Simulation summary

intermetallic Mn₂Fe₃Ni₂ in #12, (100) surface plane, slab thickness = 9.9 Å by hybrid DFT (HSE06) (remark: not the ground state) → computed energy band gap 0.00 eV
Ga₃AlSbAs₃ in #38 by DFT (PBEsol) → computed energy band gap 0.00 eV
RuIr4 in I4/m, (100) surface, 12.1 Å film by DFT (PBEsol) → computed energy band gap 0.00 eV
intermetallic ScRu₂Ga₂ in #127, (100) surface plane, slab thickness = 3.5 Å by DFT (r2SCAN) → computed energy band gap 0.00 eV
rock-salt PbTe in #225, (110) surface plane, slab thickness = 6.8 Å by DFT (PBEsol) → computed energy band gap 0.00 eV; vs measured: bulk PbTe (cubic, Fm-3m): band gap = 0.31 eV (298 K)
InAl₄AsPSb₃ in #8 by DFT (PBEsol) → computed energy band gap 0.73 eV
NbRuRhAl in P4mm, (110) surface, 8.5 Å film by hybrid DFT (HSE06) → computed energy band gap 0.00 eV
intermetallic PdCu₈, (100)-oriented slab, slab thickness ca. 12 Å, Miller indices {110} in the underlying cubic lattice, Ag substitution at the outermost Cu positions by hybrid DFT (HSE06) → computed energy band gap 0.00 eV
Pt₂Se₃Te in #12, 2D sheet, 3-layer by DFT (LDA) → computed energy band gap 0.00 eV
zirconium titanium oxide Zr₆Ti₁₂O in #166 by DFT (r2SCAN) → computed energy band gap 0.00 eV
MgY₂GeO₆ in #148, (112̄0) surface plane, slab thickness = 8.1 Å by r2SCAN+rVV10 → computed energy band gap 3.93 eV
Pb₅Se₂Te₃ in #166, (112̄0) surface plane, slab thickness = 6.7 Å by DFT (r2SCAN) → computed energy band gap 0.32 eV
francium copper oxide FrCuO₂ in #63, (100) surface plane, slab thickness = 8.2 Å by hybrid DFT (HSE06) → computed energy band gap 2.70 eV
LiHf2N3 in C2/m by evGW0@r2SCAN → computed energy band gap 2.87 eV
intermetallic LaPd₅Al₂ in #139, (100) surface plane, slab thickness = 10.4 Å by hybrid DFT (HSE06) → computed energy band gap 0.00 eV
intermetallic TaCo₂Ni, (100)-oriented slab, ≈9 Å thick, Co → Ir substitution at the outermost Co sites by hybrid DFT (HSE06) → computed energy band gap 0.00 eV